r²SCAN predicts that an O atom (bonded to 2 Ga and 2 Zn at 1.87 to 2.36 Å) in amorphous InGaZnO₄ (undefected host, quenched structure no. 5) (remark: such values missed their lab check; a learned potential made the glass) has a ¹⁷O quadrupole coupling C_Q (eQV_zz/h) of -3.52 MHz and an asymmetry parameter of the nuclear quadrupole interaction of 0.67.
HSE06 on r2SCAN geometries gives an O atom (bonded to 2 Ga and 1 Zn; 2.90 Å from the defect) at an O vacancy (charge 0; the missing O was bonded to 2 In and 2 Zn; nearest metals Zn at 1.6 Å, Zn at 1.9 Å, In at 2.1 Å, In at 2.5 Å and Ga at 3.4 Å) in amorphous In-Ga-Zn oxide (In:Ga:Zn = 2:1:1) (remark: such values missed their lab check; a learned potential made the glass) a ¹⁷O quadrupole coupling C_Q (eQV_zz/h) of 4.35 MHz.
LAK on r2SCAN geometries gives an O atom (bonded to 2 Ga and 2 Zn; 2.86 Å from the defect) at an O vacancy holding two H (charge +2; as one H on metal and a hydroxyl; the missing O was bonded to 1 In, 2 Ga and 1 Zn; nearest metals Ga at 1.7 Å, Ga at 2.2 Å, In at 2.4 Å, Zn at 2.5 Å and Zn at 3.6 Å) in In-Ga-Zn oxide (amorphous, 1:2:1 metal atomic ratio) (remark: such values missed their lab check; a learned potential made the glass) a ¹⁷O quadrupole coupling C_Q (eQV_zz/h) of 3.38 MHz.
LAK on r2SCAN geometries predicts that an O atom (bonded to 2 In and 1 Ga; 3.38 Å from the defect) at interstitial H (charge -1; as a hydroxyl; nearest metals Ga at 2.4 Å, In at 2.6 Å, In at 2.7 Å, Ga at 2.8 Å and Ga at 2.9 Å) in amorphous In-Ga oxide (In:Ga = 1:1) (remark: such values missed their lab check; a learned potential made the glass; the structure isn't a minimum in HSE06; metals trap two of the electrons, and in HSE06 such forms are almost never as stable as charge +1; includes a lasting rearrangement of the glass) has a ¹⁷O quadrupole coupling C_Q (eQV_zz/h) of 4.74 MHz.
HSE06 on r2SCAN geometries predicts that an O atom (bonded to 3 Ga at 1.83 to 1.97 Å) in amorphous Ga₂O₃ (undefected host, quenched structure no. 1) (remark: such values missed their lab check; a learned potential made the glass) has a ¹⁷O quadrupole coupling C_Q (eQV_zz/h) of 5.63 MHz.
r²SCAN predicts that an O atom (bonded to 1 In and 2 Ga at 1.85 to 2.05 Å) in amorphous In-Ga-Zn oxide (In:Ga:Zn = 2:2:1) (defect-free, quenched sample 4) (remark: such values missed their lab check; a learned potential made the glass) has a ¹⁷O quadrupole coupling C_Q (eQV_zz/h) of 6.93 MHz and an asymmetry parameter of the nuclear quadrupole interaction of 0.36.
HSE06 on r2SCAN geometries predicts that an O atom (bonded to 4 In; to 3 In without the defect; 2.47 Å from the defect) at an O vacancy holding two H (charge 0; as two H on metals; the missing O was bonded to 4 In; nearest metals In at 2.2 Å, In at 2.2 Å, In at 2.2 Å, In at 2.3 Å and In at 3.7 Å) in In-Ga-Zn oxide (amorphous, 4:1:1 metal atomic ratio) (remark: such values missed their lab check; a learned potential made the glass; includes a lasting rearrangement of the glass) has a ¹⁷O quadrupole coupling C_Q (eQV_zz/h) of 2.81 MHz.
r²SCAN predicts that an O atom (bonded to 2 In and 1 Ga; 3.84 Å from the defect) at interstitial H (charge -1; as a hydroxyl; nearest metals Ga at 2.4 Å, Ga at 2.5 Å, In at 2.6 Å, Zn at 3.0 Å and In at 3.1 Å) in In-Ga-Zn oxide (amorphous, 5:1:3 metal atomic ratio) (remark: such values missed their lab check; a learned potential made the glass; it may ionize in a larger cell; metals trap two of the electrons, and in HSE06 such forms are almost never as stable as charge +1; includes a lasting rearrangement of the glass) has a ¹⁷O quadrupole coupling C_Q (eQV_zz/h) of 5.32 MHz and an asymmetry parameter of the nuclear quadrupole interaction of 0.12.
LAK on r2SCAN geometries predicts that an O atom (bonded to 2 In and 1 Zn at 1.94 to 2.18 Å) in In-Ga-Zn oxide (amorphous, 3:1:1 metal atomic ratio) (undefected host, quenched structure no. 2) (remark: such values missed their lab check; a learned potential made the glass) has a ¹⁷O quadrupole coupling C_Q (eQV_zz/h) of 4.35 MHz.
r2SCAN with semicore states predicts that an O atom (bonded to 3 In and 1 Zn at 2.00 to 2.26 Å) in In-Ga-Zn oxide (amorphous, 5:1:6 metal atomic ratio) (undefected host, quenched structure no. 4) (remark: such values missed their lab check; a learned potential made the glass) has a ¹⁷O quadrupole coupling C_Q (eQV_zz/h) of -1.64 MHz.
HSE06 on r2SCAN geometries predicts that an O atom (bonded to 4 In; 2.90 Å from the defect) at interstitial H (charge -1; as a hydroxyl; nearest metals In at 2.6 Å, Zn at 2.6 Å, In at 2.7 Å, In at 2.8 Å and Zn at 2.9 Å) in In-Ga-Zn oxide (amorphous, 10:1:1 metal atomic ratio) (remark: such values missed their lab check; a learned potential made the glass; it may ionize in a larger cell; metals trap two of the electrons, and in HSE06 such forms are almost never as stable as charge +1) has a ¹⁷O quadrupole coupling C_Q (eQV_zz/h) of 4.11 MHz.
LAK on r2SCAN geometries predicts that an O atom (bonded to 2 In and 2 Zn; 3.97 Å from the defect) at an O vacancy (charge 0; the missing O was bonded to 2 Ga and 1 Zn; nearest metals Ga at 1.4 Å, Ga at 1.4 Å, Zn at 2.1 Å, In at 3.1 Å and Zn at 3.2 Å) in In-Ga-Zn oxide (amorphous, 1:1:2 metal atomic ratio) (remark: such values missed their lab check; a learned potential made the glass) has a ¹⁷O quadrupole coupling C_Q (eQV_zz/h) of -1.79 MHz.
r²SCAN predicts that an O atom (bonded to 1 In and 3 Zn at 1.94 to 2.20 Å) (the higher in coupling of 2 such) in In-Ga-Zn oxide (amorphous, 1:1:4 metal atomic ratio) (undefected host, quenched structure no. 1) (remark: such values missed their lab check; a learned potential made the glass) has a ¹⁷O quadrupole coupling C_Q (eQV_zz/h) of 2.63 MHz and an asymmetry parameter of the nuclear quadrupole interaction of 0.81.
LAK on r2SCAN geometries gives an O atom (bonded to 3 Ga; 4.00 Å from the defect) at interstitial H (charge +1; as a hydroxyl; nearest metals In at 2.5 Å, In at 2.7 Å, Ga at 3.0 Å, In at 3.2 Å and In at 3.3 Å) in In-Ga-Zn oxide (amorphous, 1:4:1 metal atomic ratio) (remark: such values missed their lab check; a learned potential made the glass) a ¹⁷O quadrupole coupling C_Q (eQV_zz/h) of 5.19 MHz.
LAK on r2SCAN geometries gives an O atom (bonded to 3 In and 1 Zn; 3.64 Å from the defect) at an O vacancy holding one H (charge -1; as H on metal; the missing O was bonded to 3 In; nearest metals In at 1.9 Å, In at 2.0 Å, In at 2.4 Å, In at 2.7 Å and Zn at 4.0 Å) in In-Zn-O in the amorphous phase (In:Zn at. ratio 5:1) (remark: such values missed their lab check; a learned potential made the glass; the structure isn't a minimum in HSE06; it may ionize in a larger cell; metals trap two of the electrons, and in HSE06 such forms are almost never as stable as charge +1) a ¹⁷O quadrupole coupling C_Q (eQV_zz/h) of -2.65 MHz.
r²SCAN gives an O atom (bonded to 1 Ga and 2 Zn; 3.50 Å from the defect) at an O vacancy (charge +2; the missing O was bonded to 1 Ga and 3 Zn; nearest metals Ga at 2.1 Å, Zn at 2.2 Å, Zn at 2.2 Å, Zn at 2.2 Å and Ga at 3.0 Å) in Ga-Zn-O in the amorphous phase (Ga:Zn at. ratio 1:1) (remark: such values missed their lab check; a learned potential made the glass; includes a lasting rearrangement of the glass; the sign means little, as η is near 1) a ¹⁷O quadrupole coupling C_Q (eQV_zz/h) of 5.50 MHz and an asymmetry parameter of the nuclear quadrupole interaction of 0.95.